Calculations on CH₃NCH(ads) on W(110) with rev-vdW-DF2 yield a minimum bond length from adsorbed-species carbon to surface tungsten of 2.16 angstrom, a minimum bond length from adsorbed-species nitrogen to surface tungsten of 2.16 angstrom, a C–H bond distance in the adsorbate of 1.10 angstrom and a largest C-N bond length inside the adsorbate of 1.48 angstrom.